DFT results

Rb2NaTi3F12 (P21/m) / r2SCAN+U / rubidium 4p occupation number per atom: 6.0 / centre of gravity of the occupied Rb 4p states with respect to the top of the valence band: -10.90 eV / titanium 3d occupation number per atom: 2.0 / centre of gravity of the occupied Ti 3d states with respect to the top of the valence band: -3.69 eV / fluorine 2p occupation number per atom: 5.6 / centre of gravity of the occupied F 2p states with respect to the top of the valence band: -5.71 eV